Simulation summary

At the SevenNet-l3i5 (machine-learned potential) level, SnSi3C4 (space group Amm2) shows a G$_{Hill}$ of 113.0 GPa and an isotropic Young's modulus in the Voigt–Reuss–Hill (VRH) scheme of 282.9 GPa.
At the SevenNet-l3i5+D3(BJ) (machine-learned potential) level, Mg2PBr (space group R3m) shows a G$_{Hill}$ of 9.75 GPa, an isotropic Young's modulus in the Voigt–Reuss–Hill (VRH) scheme of 27.23 GPa, a stiffness matrix element C11 of 74.04 GPa, a stiffness matrix element C12 of 50.60 GPa, a stiffness matrix element C13 of 22.79 GPa and a stiffness matrix element C33 of 61.47 GPa.
According to MACE-MPA-0 (machine-learned potential), SiGe (space group Imm2) has a G$_{Hill}$ of 44.73 GPa, an isotropic Young's modulus in the Voigt–Reuss–Hill (VRH) scheme of 112.8 GPa, an isotropic Poisson ratio (VRH) of 0.261, an empirically predicted hardness H$_V$ of 6.754 GPa, a longitudinal wave velocity of the polycrystalline aggregate of 5.998 km/s and a shear sound speed (polycrystalline) of 3.411 km/s.
According to GGA-PBE, zinc-blende SnGe has a G$_{Hill}$ of 29.47 GPa, an isotropic Young's modulus in the Voigt–Reuss–Hill (VRH) scheme of 72.94 GPa, a stiffness matrix element C11 of 74.62 GPa, a stiffness matrix element C12 of 32.15 GPa and a stiffness matrix element C44 of 36.71 GPa.